Crystal  System  Functional  Remark  Quadrupole coupling C_Q of ⁷¹Ga [MHz]
amorphous InGaZnO4 of low density (5.53 g/cm³)  Ga atom (bonded to 4 O; 2.92 Å from the defect) at an O vacancy (charge 0; the missing O was bonded to 2 In and 1 Ga; nearest metals Ga at 1.8 Å, In at 1.8 Å, In at 2.7 Å, Ga at 2.9 Å and Zn at 3.3 Å)  HSE06 on r²SCAN geometries  such values missed their lab check; a learned potential made the glass  13.4